formula & space group & method & remark & result \\
\hline
orthorhombic K2 Pd1 Te2 & Immm, no. 71 & HSE06 & - & theoretical direct band gap 1.93 eV; theoretical band gap including spin-orbit coupling 0.78 eV; theoretical direct gap Eg,dir with spin-orbit coupling included 1.85 eV \\
tetragonal Cu1 O12 Sr4 W2 Zn1 & P4/m, no. 83 & r²SCAN & - & incompressibility 148 GPa \\
monoclinic Cs3 Na1 Np2 Te6 & C2/m, no. 12 & r²SCAN+rVV10 & - & magnetization M 0.00 μB/atom \\
orthorhombic Hf(SO4)2·4H2O & Fddd, no. 70 & r²SCAN+rVV10 & - & effective hole mass along the crystallographic c axis 5.7 m_e; effective hole mass parallel to b 6.2 m_e; a-axis hole mass mh,a 7.1 m_e \\
trigonal Ge2 O7 Tl6 & P-3, no. 147 & r²SCAN shifted to the HSE06 gap & - & theoretical offset of the absorption onset above the band gap 0.90 eV; direct absorption onset at α = 10 μm⁻¹ 3.69 eV; absorption coefficient at 589 nm from direct transitions 0.00 per μm; theoretical maximum power conversion efficiency of a 0.5 μm thick solar cell from direct absorption 5.6 % \\
orthorhombic Mg5 Rh2 Y1 & Immm, no. 71 & r²SCAN & - & density of states at the Fermi energy 0.44 per eV per atom \\
monoclinic Au1 Cu2 La8 & C2/m, no. 12 & r²SCAN & - & Drude plasma energy ħΩ_p 2.47 eV; Fermi velocity vF (rms) 3.08 ×10⁵ m/s; ρ0λ product 26.3 ×10⁻¹⁶ Ω m²; minimum plasma frequency 1.94 eV; maximum plasma frequency 2.71 eV; resistivity scaling figure of merit ρλ for the best axis 21.6 ×10⁻¹⁶ Ω m² \\
Ni2CuZn & I4/mmm & r²SCAN & - & average Bader volume per Ni atom 11.5 Å³; average Bader volume per Cu atom 11.1 Å³; average Bader volume per Zn atom 10.8 Å³ \\
rhombohedral Ir3 Ni1 & R-3m, no. 166 & r²SCAN & - & density of states at the Fermi energy 0.99 per eV per atom \\
Gd2Cu2Tl & Cmmm & r²SCAN & - & interband contribution to ε2 at 0.5 eV 54; interband contribution to ε2 at 0.75 eV 38; interband contribution to ε2 at 1 eV 29; interband contribution to ε2 at 1.25 eV 22; interband contribution to ε2 at 1.5 eV 15; interband contribution to ε2 at 2 eV 14 \\
monoclinic Be1 F6 Gd1 K1 & P21/m, no. 11 & r²SCAN & - & average partial charge on potassium by Bader partitioning 0.91 e; average partial charge on gadolinium by Bader partitioning 2.37 e; average partial charge on beryllium by Bader partitioning 1.78 e; average partial charge on fluorine by Bader partitioning -0.84 e \\
tetragonal Ag1 F4 La1 & P4/mmm, no. 123 & r²SCAN & - & elastic modulus c11 141 GPa; elastic modulus c12 62.7 GPa; elastic modulus c13 46.8 GPa; elastic modulus c33 92.9 GPa; elastic modulus c44 14.5 GPa; elastic modulus c66 28.1 GPa \\
NdRh2Si2 & I4/mmm & r²SCAN & - & wavelength of the dip in R(λ) 470 nm; reflectance at the local minimum of the reflection spectrum 37 % \\
rhombohedral Ba1 Cl1 S1 Tl1 & R3m, no. 160 & r²SCAN+rVV10 & - & NN Ba–S separation 3.09 Å; NN Tl–S separation 3.09 Å; NN Ba–Cl separation 3.10 Å \\
tetragonal Co1 P2 Rh1 Sr1 & I-4m2, no. 119 & r²SCAN & - & normalized volume derivative of the magnetic moment, (V/M)(dM/dV) 1.51; incompressibility K 83.0 GPa \\
monoclinic Cs1 O6 Se2 Sm1 & C2/c, no. 15 & HSE06 & 4f levels left out & theoretical bandgap energy 5.45 eV \\